| compound | symmetry | case | method | electron affinity [eV] |
|---|---|---|---|---|
| gold indium aluminum telluride (Au₂InAlTe₄) | I4̄, No. 82 | (102) surface plane, Te-terminated, with Au₂InAlTe₃ beneath, from the bulk band edges | HSE06 | 4.6 |
| Cu2Al2SeS3 | C2 | (001) surface, ending in S over Al, from the bulk band edges | r2SCAN | 3.7 |
| wolframite-type magnesium tungsten oxide | P2/c, No. 13 | (110) surface plane, terminated by 2 O, with MgW beneath, from the bulk band edges | HSE06 | 3.6 |
| rubidium manganese chloride (Rb₃Mn₂Cl₇) | I4/mmm, No. 139 | (112) surface plane, Rb-terminated, with Cl and 2 Cl beneath, from the bulk band edges | HSE06 | 1.2 |
| Ba₂GeTe₂Se₂ | P2₁/m, No. 11 | (001) surface plane, Ba-terminated, with Te beneath, from the bulk band edges | r2SCAN+rVV10 | 2.7 |
| PtGeSeS2 | C2/m | (100) surface, ending in S over PtS, from the bulk band edges | HSE06 | 4.5 |
| Ca3N2 | Ia-3 | (111) surface, ending in 3 Ca over 3 Ca and 3 Ca, from the bulk band edges | r2SCAN | 0.9 |
| α-lithium hexahydroaluminate | - | (112̄0) surface plane, terminated by a half-occupied layer of Li, with 2 H beneath, from the bulk band edges | HSE06 | 0.5 |
| lead aluminate | Ama2, No. 40 | (120) surface plane, terminated by a half-occupied layer of O, with O and Al beneath, from the bulk band edges | HSE06 | 2.1 |
| GdAlO3 perovskite | Pnma | (001) surface, ending in 2 O over O, from the bulk band edges | HSE06 | 0.6 |
| SO3 | P21/c | (10-1) surface, ending in 2 O over S, from the bulk band edges | HSE06 | 3.0 |
| ordered Cd₀.₈Zn₀.₂Se | R3m, No. 160 | (011̄20) surface plane, Cd₄ZnSe₅-terminated, with Cd₄ZnSe₅ beneath, from the bulk band edges | r2SCAN+rVV10 | 4.9 |
| nickel aluminum oxide | P4₁22, No. 91 | (110) surface plane, Al-terminated, with 2 O beneath, from the bulk band edges | r2SCAN+U | 1.7 |
| strontium gallium oxide (Sr₃Ga₂O₆) | I4/mmm, No. 139 | (103) surface plane, terminated by 2 O, with Ga and Sr beneath, from the bulk band edges | r2SCAN | 3.1 |
| MgGe(PO₄)₂ | C2/m, No. 12 | (112̄) surface plane, terminated by 2 O, with PO₂ beneath, from the bulk band edges | HSE06 | 3.6 |
| AgGaTeS | I2₁2₁2₁, No. 24 | (101) surface plane, Ag-terminated, with S beneath, from the bulk band edges | HSE06 | 4.2 |